* Mo (110), bare, reaction C2H5O* + H2O → EtOH + OH* at a full inhibitor layer of ethanol (bound by EtOH → C2H5O* + ½ H2; 5.9 per nm²), in-plane cell area 1.54 nm²: rev-vdW-DF2//r2SCAN+rVV10 (remark: r2SCAN+rVV10 missed its lab check on layers' densities and losses; the reference surface relaxed to a lower form) ΔE_rxn (separated reactants → adsorbed products) -0.55 eV, E(separated products) − E(separated reactants) 0.22 eV, annealed-surface reaction energy, separated reactants to separated products 0.04 eV, energy cost of desorbing the volatile by-product 0.77 eV
* Ru (0001), bare, reaction PhPO3H2 → C6H6O3P* + H* (by C-H scission; PhPO3H2 = phenylphosphonic acid), in-plane cell area 1.01 nm²: r2SCAN+rVV10 (remark: not checked against measurements) ΔE_rxn (separated reactants → adsorbed products) -3.66 eV